We ran vdW-DF2 on the (010) surface of NbCoAs (space group Pnma) (3.7 Å film) and found that its work function is 4.6 eV. We ran HSEsol on a (112̄0) thin film of GaAuZr (approximately 9 Å thick) and found that its theoretical band gap is 0.0 eV. We ran r²SCAN+rVV10 on ZrScGe (0 0 1) (space group P4/nmm, tetragonal) (15.0 Å slab) (remark: doubtful: it includes the strain energy of another functional's geometry) and found that its surface energy is 1.2 J/m2. We ran r²SCAN+D3(BJ) on a freestanding sheet of TiF (space group R3̄m, rhombohedral) (layer count 2) and found that its work function is 4.1 eV.